tetragonal ordered Mg₀.₂Zn₀.₈Se (I-4, No. 82), (100) slab, 18.0 Å thick | r2SCAN | ionization potential (IP) 5.98 eV
trigonal ordered In₀.₂₅Ga₀.₅Al₀.₂₅P (P3m1, No. 156), (11-20) slab, 3.9 Å thick | BLYP+D3(BJ) | ionization potential (IP) 5.26 eV
Li2TlCl3 (Immm), (010) surface, 7.7 Å film | mBEEF | ionization potential (IP) 6.81 eV
rhombohedral ZnIn₄P₄S (R3m, No. 160), (11-20) slab, 4.1 Å thick | SCAN+rVV10 | ionization potential (IP) 5.64 eV
trigonal SrBi₂O₆ (P-31m, No. 162), (11-20) slab, 5.6 Å thick | PBEsol | ionization potential (IP) 7.11 eV
rhombohedral LuBiO₃ (R3c, No. 161), (11-20) slab, 5.9 Å thick | HISS | ionization potential (IP) 6.32 eV
InAl2Sb3 (C2), (100) surface, 6.7 Å film | MS-PBEl | ionization potential (IP) 4.86 eV
MgC2 (P42/mnm), (100) surface, 15.7 Å film | r²SCAN+rVV10 | ionization potential (IP) 6.47 eV